[LDA on rescaled PBEsol geometries] cobalt (Fm-3m, no. 225), open [11-2] step on the (111) surface, no reconstruction, monolayer-high, from the (132) vicinal surface with 4.9 Å wide terraces (remark: the same calculation in r2SCAN+rVV10 missed its lab check): E_step per period along the step = 1018 meV, formation energy per unit length of step edge = 242.6 meV/Å